Calculated properties

Mo₂Hf₃Se₉Te (P3m1, #156), at 1 GPa; r²SCAN+rVV10; cell length a: 3.610 Å; unit-cell edge length c: 30.66 Å; calculated density: 7.515 g cm⁻³; average nearest-neighbor distance: 2.624 Å; minimum first-shell distance around Te: 2.761 Å; distance from tellurium to the furthest atom in its first coordination sphere: 2.761 Å
K₂CAs₂ (C2/m, #12); HLE17; electron band mass: 1.51 m_0
intermetallic Au₅In₂ (Cccm, #66); r2SCAN meta-GGA; formation energy: -0.15 eV/atom
lithium indium bismuth chloride (Li₂InBiCl₆) (R3̄, #148); MACE-MPA-0 (machine-learned potential); cell volume per atom: 29.9 Å^3/atom
VPbO2 (R-3m); r2SCAN meta-GGA (remark: doubtful: the cell is unstable against strain in DFT); C11: -435.2 GPa; C12: 811.9 GPa; C13: 48.34 GPa; C33: 274.8 GPa; C44: -25.63 GPa
VY₂AsO₈ (I4̄, #82); HSE06+BSE; E_b^exc of the direct-exciton ground state: 1.673 eV; reflectance (589 nm): 11.93 %; n(589 nm): 2.055
lutetium tungsten oxide (LuWO₄) (Cmmm, #65), on the lattice of ScWO4; DFT-LDA; calculated E_gap: 0.00 eV
AlGa₇TeSe₇ (P3m1, #156), +1% uniaxial strain along [1-100]; rev-vdW-DF2; cell volume per atom: 25.9 Å^3/atom
cobalt iridium silicide (Co₃Ir₂Si₅) (C2/m, #12), +1.6% uniaxial strain along [100]; DFT (PBEsol); electronic density of states near the Fermi level (within about 0.2 eV): 0.516 states/eV per atom; strain energy: 1.271 meV atom⁻¹; uniaxial stress (+ tensile, − compressive): 2.122 GPa
intermetallic MoRu₃Ni₂ (Amm2, #38), +2% uniaxial strain along [100]; DFT (PBEsol); electronic density of states near the Fermi level (within about 0.2 eV): 1.052 states/eV per atom; strain energy: 6.748 meV atom⁻¹; uniaxial stress (+ tensile, − compressive): 8.629 GPa
intermetallic Pt₉AuSn₂ (P4/mmm, #123), +2% biaxial strain in the (001) plane; r²SCAN+rVV10+SOC; electronic density of states near the Fermi level (within about 0.4 eV): 0.750 states/eV per atom
Li3AgH4Se4 (P2); DFT (PBEsol); shear sound speed (polycrystalline): 1.256 km s⁻¹; Debye temperature derived from elastic moduli: 161.5 K
magnesium lead mercury telluride (MgPbHg₂Te₄) (I4̄2m, #121); MGGAC; orientationally averaged effective hole mass (harmonic average): 0.611 m_0
palladium platinum silicide (Pd₃Pt₃Si₈) (P2/m, #10); PET-OMat-S (machine-learned potential); formation energy: -0.43 eV/atom
ZrBa₂O₂Se₂ (I4/mmm, #139); r2SCAN meta-GGA; Debye temperature derived from elastic moduli: 315.4 K
Zn₄CsP₂As (P4/mmm, #123); MS0 (remark: doubtful: the gap is so narrow that the bands may be inverted); electron band mass: 0.19 m_0
intermetallic Ti₇Pb (I4/mmm, #139); PET-MAD-S 1.6 (machine-learned potential); cell volume per atom: 18.2 Å^3/atom
intermetallic Rh₃Mg₂In (P4/mmm, #123); r2SCAN meta-GGA; formation energy: -0.53 eV/atom
neodymium iridium antimonide (NdIrSb) (I4₁md, #109); PBEsol+SOC; magnetic moment: 1.03 Bohr magnetons per atom
Ge₅S₂SeTe₂ (I4mm, #107); GW (G0W0 from r²SCAN); calculated E_gap: 0.51 eV
Sr2UNiO6 (Fm-3m); CHGNet 0.3.0 (machine-learned potential); bulk modulus: 122 GPa
iron gallium nitride (Fe₆Ga₂N) (P4/mmm, #123); SevenNet-l3i5 (machine-learned potential); bulk modulus: 196 GPa
magnesium zinc vanadium oxide (Mg₃ZnV₂O₈) (R3̄m, #166), -1.2% uniaxial strain along [0001]; r2SCAN meta-GGA; average transverse strain: 0.346 %
SnS2, sheet, -1.2% biaxial strain in its plane; DFT-LDA; ionization energy: 6.76 eV